r2SCAN run on Ge2SiN4 [Imma] finished: formation energy per atom = -0.40 eV/atom
revTPSS run on TaHf3Mg5La7O24 [P1, no. 1] finished: formation energy per atom = -3.29 eV/atom
r2SCANh run on IrSn14Ti4AsO40 [P-1, no. 2] finished: formation energy per atom = -2.06 eV/atom
r2SCAN+rVV10 run on MgSn2F10·2H2O [P-1, no. 2] finished: formation energy per atom = -2.42 eV/atom